r²SCAN on r²SCAN+rVV10 geometries predicts that an O atom (in C4H8O; bonded to C, and to Si of the surface) of reacted butanal (inserted into a surface Si-O bond) on a-SiO₂ (4.1 F/nm²) (at a coverage of 0.69/nm²) (remark: one small patch, and a learned potential made the glass; the surface is metastable, as it has a lower form; other products may be lower) has a ground-state q_Bader(O) of -1.40 e, a Bader charge on O in the core-hole state, including the charge of the hole of -0.79 e and a Bader electron gain ΔN of the adsorbate in response to core ionization (overestimates the transferred charge) of 0.26.